Computed values

According to DFT-HSE06, a nearest-neighbor Vac_{N}–Vac_{Al} pair in w-AlN has a total magnetic moment in charge state +1 of 1 μB, a total magnetic moment in charge state 0 of 0 μB, a total magnetic moment in charge state -1 of 1 μB and a total magnetic moment in charge state -2 of 0 μB.
According to DFT-HSE06, a nearest-neighbor Vac_{Sb}–Be_{Ga} pair in cubic GaSb has a total magnetic moment in charge state +2 of 0 μB and a total magnetic moment in charge state 0 of 0 μB.
According to DFT-HSE06, a nearest-neighbor Sn_{Ga}–C_{Ga} pair in wurtzite GaN (space group P63mc) has a total magnetic moment in charge state +2 of 0 μB and a total magnetic moment in charge state 0 of 0 μB.
At the DFT-HSE06 level, a nearest-neighbor Vac_{C}–Cl_{C} pair in 4H-SiC (space group P63mc) (remark: Cl_C–v_C(+1) has rearranged away from the named sites) shows a total magnetic moment in charge state +1 of 0 μB.
According to DFT-HSE06, a nearest-neighbor S_{As}–Ga_{As} pair in ZB GaAs (remark: another spin is within 0.1 eV) has a total magnetic moment in charge state +1 of 2 μB.
At the DFT-HSE06 level, a nearest-neighbor Sn_{In}–S_{P} pair in zinc blende InP (space group F-43m) shows a total magnetic moment in charge state +2 of 0 μB and a total magnetic moment in charge state 0 of 0 μB.
At the DFT-HSE06 level, a nearest-neighbor Vac_{Si}–Vac_{O} pair in sinoite (Si2N2O) (remark: v_O–v_Si(-4) may not be converged) shows a total magnetic moment in charge state -4 of 0 μB.
According to DFT-HSE06, F on O's site next to S on O's site in monoclinic HfO2 (space group P21/c) (remark: F_O–S_O(+5) may not be converged; a level of F_O–S_O may be missing) has a total magnetic moment in charge state +5 of 0 μB.